{"compound": "(10-10) VMoN2 surface", "space_group": "P-3m1", "system": "7.3 Å film", "method": "DFT (LDA)", "E_vac − E_F [eV]": 4.55}
{"compound": "Pb3Si2C3", "space_group": "P3m1", "method": "rev-vdW-DF2", "heat of formation [eV/atom]": 0.52}